{"compound": "(2×1)-reconstructed Si(100) surface with each dimer atom capped by a single F", "system": "etch step (*Si)2(*SiF)SiF + HCl(g) → (*Si)2SiClF + *SiHF (HCl breaking the Si-Si dimer bond), 1.18 nm² cell", "method": "transition-state theory on HSE06-D3(BJ)//r2SCAN+rVV10", "remark": "r2SCAN+rVV10 missed its lab check on barriers", "base-10 logarithm of the reaction rate in s⁻¹ per unoccupied site, starting from the gaseous reactant at 1 Torr and 25 °C": -19.2, "base-10 logarithm of the reaction rate in s⁻¹ per unoccupied site, starting from the gaseous reactant at 1 Torr and 250 °C": -9.8, "base-10 logarithm of the reaction rate in s⁻¹ per unoccupied site, starting from the gaseous reactant at 1 Torr and 600 °C": -4.7, "log10 of the forward rate constant (s⁻¹) at 25 °C, starting from the adsorbed reactant": -12.7, "log10 of the forward rate constant (s⁻¹) at 250 °C, starting from the adsorbed reactant": -2.3}